Simulation summary

Cd₃MgO₄ in P4̄3m, #215, 300 K / DFT (r2SCAN) / frequency at 50% cumulative lattice thermal conductivity 52 cm^-1 / frequency at 90% cumulative lattice thermal conductivity 100 cm^-1
CaCrF6 in R-3 / hybrid DFT (HSE06) / ε_inf 2.25 / refractive index 1.50 / refractive index anisotropy (Δn) 0.010 / sub-gap reflectivity R 0.040 / electronic polarisability 8.04 Å³ per formula unit
NdHo3S6 in P21/m / DFT (r2SCAN) (remark: without LO-TO splitting) / ω_max(Γ) 347 cm^-1
HfCu₄Te₄ in I4̄2m, #121, electrons / HSE06 with spin–orbit coupling / (PF/τ)_max (300 K) 11 ×10¹⁰ W/(m K² s) / (PF/τ)_max (600 K) 28 ×10¹⁰ W/(m K² s) / (PF/τ)_max (900 K) 43 ×10¹⁰ W/(m K² s)